## Ru(0001), with a full layer of H in fcc hollows, adsorbed atomic H, coverage 0.99 per nm²
r2SCAN on r2SCAN+rVV10 geometries results
WF after adsorption: 4.95 eV

## bare Ir(111), reacted MoOCl4 (split into Cl3MoO (on Ir) and Cl (on Ir)), coverage 0.98 per nm²
r2SCAN on r2SCAN+rVV10 geometries results
remark: other products may be lower
WF after adsorption: 5.48 eV

## clean (110) surface of molybdenum, intact adsorbed HexSH, adsorption density 0.89 nm⁻²
r2SCAN on r2SCAN+rVV10 geometries results
remark: at best metastable, as a reacted form is lower
WF after adsorption: 3.45 eV